DFT results

As dangling bond (backed by one Al, one Ga and one In) with Se in place of the As near the interface of Al2O3 on As-terminated In0.5Ga0.5As(001), at a depth of 1.1 Å in In$_{0.5}$Ga$_{0.5}$As, measured from interface 1 between its upper As-terminated (001) face and Al$_2$O$_3$; HISS (remark: one site in one model; not checked against measurements); passivation reaction energy (negative if exothermic) exchanging atoms with trigonal Se and grey As (Fermi level at mid-gap of In0.5Ga0.5As): -1.08 eV